DFT results

| formula | case | functional | remark | mean energy of the lowest Sc d level in the conduction band (above the valence band edge) [eV] | bottom of the lowest Sc d level in the conduction band (above the valence band edge) [eV] | top of the lowest Sc d level in the conduction band (above the valence band edge) [eV] | filling of the lowest Sc d level in the conduction band [%] | share on Sc of the lowest Sc d level in the conduction band [%] |
|---|---|---|---|---|---|---|---|---|
| InP (F-43m) with a substitutional scandium concentration of 1.2×10²¹ cm⁻³ (6.25% of the indium sublattice) | neutral dopant repeated periodically, cell clamped at the dopant-free r2SCAN+rVV10 lattice, SO coupling ignored | r2SCAN | not checked against measurements | 2.36 | 1.98 | 3.41 | 0.0 | 48 |